DFT results

At the r²SCAN level, Hf₄Fe₅Al [P4/mmm] shows an interband ε2 (3 eV) of 20 and an interband ε2 (5 eV) of 11.
According to r²SCAN, Ca₄GaSn₃ [Pmm2] has an interband ε2 (0.5 eV) of 6.6, an interband ε2 (0.75 eV) of 6.6, an interband ε2 (1 eV) of 6.3, an interband ε2 (1.25 eV) of 11, an interband ε2 (1.5 eV) of 13 and an interband ε2 (2 eV) of 14.
According to r²SCAN, CaMgZn₄ [F4̄3m] has an interband ε2 (3 eV) of 5.9 and an interband ε2 (5 eV) of 2.9.
According to r²SCAN, Sr₂PdAgN [P4/mmm] has an interband ε2 (0.5 eV) of 30, an interband ε2 (0.75 eV) of 20, an interband ε2 (1 eV) of 9.4, an interband ε2 (1.25 eV) of 7.2, an interband ε2 (1.5 eV) of 6.4 and an interband ε2 (2 eV) of 9.3.
According to r²SCAN, CaYIn6 [P4/mmm] has an interband ε2 (3 eV) of 7.6 and an interband ε2 (5 eV) of 6.1.
At the r²SCAN level, MgIr₆Al₅ [Immm] shows an interband ε2 (0.5 eV) of 16, an interband ε2 (0.75 eV) of 18, an interband ε2 (1 eV) of 16, an interband ε2 (1.25 eV) of 18, an interband ε2 (1.5 eV) of 18 and an interband ε2 (2 eV) of 14.
According to r²SCAN, Heusler ScAg₂In has an interband ε2 (3 eV) of 15 and an interband ε2 (5 eV) of 7.1.
According to r²SCAN, Mg₂Pt₄CuSi₃ [P4̄m2] has an interband ε2 (3 eV) of 8.7 and an interband ε2 (5 eV) of 7.0.
According to r²SCAN, orthorhombic CrB has an interband ε2 (0.5 eV) of 117, an interband ε2 (0.75 eV) of 61, an interband ε2 (1 eV) of 55, an interband ε2 (1.25 eV) of 42, an interband ε2 (1.5 eV) of 28 and an interband ε2 (2 eV) of 17.
At the r²SCAN+rVV10 level, LaAuSbS [R3̄m] shows an interband ε2 (3 eV) of 13 and an interband ε2 (5 eV) of 7.4.
At the r²SCAN level, Sc₃Pd₄P₄ [Immm] shows an interband ε2 (3 eV) of 16 and an interband ε2 (5 eV) of 7.6.
At the r²SCAN level, SrPtSi₃ [I4mm] shows an interband ε2 (3 eV) of 16 and an interband ε2 (5 eV) of 9.0.